First-principles data

compound  symmetry  theory  remark  result
Ca2FeIrO6 double perovskite  -  r2SCAN+U  Some of its fitted couplings may be false, so none of these values can be relied on  average spin moment per Fe atom including induced moments 5 μB; average spin moment per Ir atom including induced moments 2 μB
hexagonal AlN3Y4  P63/mmc, hexagonal  DFT-r2SCAN  -  unscreened Drude ħω_p 3.44 eV; lowest of the three principal unscreened plasma energies 0.98 eV; position of the lowest plasmon resonance 12.98 eV; solar absorptance of an opaque sample 56 %; daylight transmittance of a 10 nm film 56 %; width of the hyperbolic region 0.42 eV
AgPd2AuF8  P-1  r2SCAN+rVV10  -  mean net atomic charge of Ag from Bader analysis 1.18 e; mean net atomic charge of Pd from Bader analysis 1.26 e; mean net atomic charge of Au from Bader analysis 1.23 e; mean net atomic charge of F from Bader analysis -0.62 e
triclinic O9Ta2Zn4  P-1, triclinic  DFT-r2SCAN  -  elastic tensor component C24 20.8 GPa; elastic tensor component C25 10.7 GPa; elastic tensor component C26 -16.1 GPa; elastic tensor component C34 2.2 GPa; elastic tensor component C35 9.8 GPa; elastic tensor component C36 -5.7 GPa